DFT results

rVV10 predicts that S1 Se3 Sn4 (space group #8) (remark: doubtful: the k-mesh, or the interpolation on it, may be too coarse) has a density ρ of 5.545 g/cm^3, a mean nearest-neighbour (NN) spacing of 2.916 Å, a cell parameter a of 8.539 Å, a cell length b of 8.507 Å, a lattice parameter c of 12.98 Å and a ∠(a, c) of the conventional cell of 109.2 degrees.

GGA-PBEsol gives In2BSb3 (space group P-3m1) a density ρ of 7.146 g/cm^3, a mean nearest-neighbour (NN) spacing of 2.890 Å, a cell parameter a of 3.393 Å, a lattice parameter c of 14.12 Å and an average nearest-neighbor distance at the 6-coordinate B site of 2.420 Å.